According to SCAN, Nb2CAs MAX phase has a bulk modulus K of 217 GPa. Experiment gives it a bulk modulus of 224 GPa (MAX phase).

According to B3LYP, monoclinic CdK3B5O10 (P21/c) (remark: it relaxed far from the starting structure) has a calculated energy band gap of 5.5 eV.